{"compound": "gaseous Rh(iPr-amd)(CO)2⁺", "system": "doublet, cation of: dicarbonyl(N,N'-diisopropylacetamidinato)rhodium", "method": "ωB97X-D3(BJ)", "N-Rh-N bond angle [deg]": 63}
{"compound": "gaseous Rh(iPr-amd)(CO)2⁻", "system": "doublet, anion of: dicarbonyl(N,N'-diisopropylacetamidinato)rhodium", "method": "ωB97X-D3(BJ)", "N-Rh-N bond angle [deg]": 59}